Ti diffusion along the Ir(111)/O-terminated α-quartz SiO2(0001) coincidence interface, surface cell ratio 13:4, misorientation 13.9°, ε1 = -0.4% and ε2 = -0.4% in SiO2 by r2SCAN (remark: this method missed its lab check; an idealized interface) → energy of Ti in the substitutional position above its ground-state configuration there 0.88 eV, energy of the Ti–vacancy pair on the Ir lattice sites above the Ti ground-state configuration there 1.01 eV, energy difference between the Ti interstitial or interstitialcy and the most stable state of Ti there 0.00 eV
Ti diffusion in fcc Ir along the Σ3 (111) symmetric tilt grain boundary with tilt axis [1-10] by RPBE (remark: the same calculation in r2SCAN missed its lab check) → energy of Ti in the substitutional position above its ground-state configuration there 0.00 eV, energy of the Ti–vacancy pair on the Ir lattice sites above the Ti ground-state configuration there 1.13 eV